First-principles data

1. Nb2Se(100) on top of cubic CuI(110): r2SCAN+rVV10 (remark: this method failed a lab check: work of separation) ideal work of separation 0.84 J/m²
2. cubic CdSe(110) on top of La2Hf2O7(110): r2SCAN+rVV10 ideal work of separation 0.50 J/m², d_min (film–substrate) 2.19 angstrom, interface dipole 0.96 eV
3. rhombohedral oxyfluoride-type YOF(0001)–Pt3Sn(111) interface: r2SCAN+rVV10 (remark: this method failed a lab check: a work of adhesion's change between two substrates) ideal work of separation 0.46 J/m², min(W_sep, 2γ_metal) 0.46 J/m², contact angle (CA) 137 °
4. LaRh2(100) on top of LaCuOS(001): r2SCAN+rVV10 (remark: this method failed a lab check: work of separation) ideal work of separation 2.74 J/m²